Computed values

diffusion of the interstitial Cu along the Σ9 (221)[1-10] symmetric tilt grain boundary in rock-salt TiN by r2SCAN (remark: not checked against measurements) → segregation energy from the same defect in bulk TiN (negative if bound) -6.41 eV